Calculated properties

- CsYO2 in P63/mmc: r2SCAN+rVV10 shear modulus 46 GPa, Young's modulus 118 GPa
- Co3Pt in P2/c: r2SCAN shear modulus 81 GPa, Young's modulus 215 GPa
- half-Heusler YPdSb in F-43m: r2SCAN shear modulus 48 GPa, Young's modulus 123 GPa
- Ir2Pt2Zn in R-3m: LDA shear modulus 119 GPa, Young's modulus 317 GPa